Calculated properties

La2YbAlBr3 in P4/mmm
functional: r2SCAN+rVV10
calculated bandgap: 0.00 eV